[RPBE//rev-vdW-DF2] MoOBr4_ads on molybdenum (321) (remark: the same calculation in rev-vdW-DF2 missed its lab check on binding energies; some starts fell apart, so it may be short-lived): ΔG of adsorption at 200 °C and a pressure of 10 Pa, harmonic adsorbate model = -3.08 eV, ΔG of adsorption at 300 °C and a pressure of 10 Pa, harmonic adsorbate model = -2.80 eV, ΔG of adsorption at 400 °C and a pressure of 10 Pa, harmonic adsorbate model = -2.53 eV
[optB88-vdW//rev-vdW-DF2] BH2OC(CF3)(CHC(CF3)(O))/Ru(0001) (remark: the same calculation in rev-vdW-DF2 missed its lab check on binding energies): ΔG of adsorption at 200 °C and a pressure of 10 Pa, harmonic adsorbate model = -1.66 eV, ΔG of adsorption at 300 °C and a pressure of 10 Pa, harmonic adsorbate model = -1.35 eV, ΔG of adsorption at 400 °C and a pressure of 10 Pa, harmonic adsorbate model = -1.04 eV
[r²SCAN+rVV10//rev-vdW-DF2] SiF3I adsorbed on the Si-terminated (112) surface of tetragonal MoSi2 (remark: the same calculation in rev-vdW-DF2 missed its lab check on binding energies): ΔG of adsorption at 200 °C and a pressure of 10 Pa, harmonic adsorbate model = 0.82 eV, ΔG of adsorption at 300 °C and a pressure of 10 Pa, harmonic adsorbate model = 1.06 eV, ΔG of adsorption at 400 °C and a pressure of 10 Pa, harmonic adsorbate model = 1.30 eV
[rev-vdW-DF2] CO2_ads on copper (111) (remark: this method missed its lab check on binding energies): ΔG of adsorption at 200 °C and a pressure of 10 Pa, harmonic adsorbate model = 0.80 eV, ΔG of adsorption at 300 °C and a pressure of 10 Pa, harmonic adsorbate model = 0.99 eV, ΔG of adsorption at 400 °C and a pressure of 10 Pa, harmonic adsorbate model = 1.17 eV
[RPBE//rev-vdW-DF2] CH3 adsorbed on Si-terminated MnP-type RhSi(011) (axes b < a < c) (remark: the same calculation in rev-vdW-DF2 missed its lab check on binding energies): ΔG of adsorption at 200 °C and a pressure of 10 Pa, harmonic adsorbate model = -1.04 eV, ΔG of adsorption at 300 °C and a pressure of 10 Pa, harmonic adsorbate model = -0.81 eV, ΔG of adsorption at 400 °C and a pressure of 10 Pa, harmonic adsorbate model = -0.58 eV
[r²SCAN+rVV10//rev-vdW-DF2] atomic Cl adsorbed on Rh(111) (remark: the same calculation in rev-vdW-DF2 missed its lab check on binding energies; the slab's lower magnetic state isn't used): ΔG of adsorption at 200 °C and a pressure of 10 Pa, harmonic adsorbate model = -2.80 eV, ΔG of adsorption at 300 °C and a pressure of 10 Pa, harmonic adsorbate model = -2.59 eV, ΔG of adsorption at 400 °C and a pressure of 10 Pa, harmonic adsorbate model = -2.38 eV
[rev-vdW-DF2] SiH3Cl adsorbed on Si/Ti-terminated Ti5Si3(0001) (remark: this method missed its lab check on binding energies; the program warned about an electronic state): ΔG of adsorption at 200 °C and a pressure of 10 Pa, harmonic adsorbate model = -1.40 eV, ΔG of adsorption at 300 °C and a pressure of 10 Pa, harmonic adsorbate model = -1.15 eV, ΔG of adsorption at 400 °C and a pressure of 10 Pa, harmonic adsorbate model = -0.89 eV
[rev-vdW-DF2] WI4_ads on tungsten (110) (remark: this method missed its lab check on binding energies; some starts fell apart, so it may be short-lived): ΔG of adsorption at 200 °C and a pressure of 10 Pa, harmonic adsorbate model = -5.75 eV, ΔG of adsorption at 300 °C and a pressure of 10 Pa, harmonic adsorbate model = -5.45 eV, ΔG of adsorption at 400 °C and a pressure of 10 Pa, harmonic adsorbate model = -5.16 eV
[optB88-vdW//rev-vdW-DF2] CH₂CF₂ on the (111) surface of iridium (remark: the same calculation in rev-vdW-DF2 missed its lab check on binding energies): ΔG of adsorption at 200 °C and a pressure of 10 Pa, harmonic adsorbate model = -0.15 eV, ΔG of adsorption at 300 °C and a pressure of 10 Pa, harmonic adsorbate model = 0.12 eV, ΔG of adsorption at 400 °C and a pressure of 10 Pa, harmonic adsorbate model = 0.38 eV
[rev-vdW-DF2] Hacac adsorbed on Al/Co-terminated CoAl(110), Hacac: acetylacetone (enol) (remark: this method missed its lab check on binding energies): ΔG of adsorption at 200 °C and a pressure of 10 Pa, harmonic adsorbate model = -0.01 eV, ΔG of adsorption at 300 °C and a pressure of 10 Pa, harmonic adsorbate model = 0.31 eV, ΔG of adsorption at 400 °C and a pressure of 10 Pa, harmonic adsorbate model = 0.62 eV
[optB88-vdW//rev-vdW-DF2] O2 on (010)-oriented NiSi with a mixed Ni/Si terminating layer (crystal axes chosen so that b < a < c) (remark: the same calculation in rev-vdW-DF2 missed its lab check on binding energies; some starts fell apart, so it may be short-lived): ΔG of adsorption at 200 °C and a pressure of 10 Pa, harmonic adsorbate model = -2.17 eV, ΔG of adsorption at 300 °C and a pressure of 10 Pa, harmonic adsorbate model = -1.92 eV, ΔG of adsorption at 400 °C and a pressure of 10 Pa, harmonic adsorbate model = -1.68 eV
[rev-vdW-DF2] TiBr4/TiSi2(021) adsorption system (C49 phase, Si outermost layer, axes ordered a < c < b) (remark: this method missed its lab check on binding energies; some starts fell apart, so it may be short-lived): ΔG of adsorption at 200 °C and a pressure of 10 Pa, harmonic adsorbate model = 0.74 eV, ΔG of adsorption at 300 °C and a pressure of 10 Pa, harmonic adsorbate model = 0.99 eV, ΔG of adsorption at 400 °C and a pressure of 10 Pa, harmonic adsorbate model = 1.24 eV
[r²SCAN+rVV10//rev-vdW-DF2] adsorbed CH3Cl on Si-terminated NbSi2(10-12) (remark: the same calculation in rev-vdW-DF2 missed its lab check on binding energies): ΔG of adsorption at 200 °C and a pressure of 10 Pa, harmonic adsorbate model = 0.65 eV, ΔG of adsorption at 300 °C and a pressure of 10 Pa, harmonic adsorbate model = 0.87 eV, ΔG of adsorption at 400 °C and a pressure of 10 Pa, harmonic adsorbate model = 1.08 eV
[rev-vdW-DF2] AlH(CH3)Br adsorbed on Al-terminated γ-TiAl(110) (remark: this method missed its lab check on binding energies; some starts fell apart, so it may be short-lived): ΔG of adsorption at 200 °C and a pressure of 10 Pa, harmonic adsorbate model = -0.47 eV, ΔG of adsorption at 300 °C and a pressure of 10 Pa, harmonic adsorbate model = -0.19 eV, ΔG of adsorption at 400 °C and a pressure of 10 Pa, harmonic adsorbate model = 0.08 eV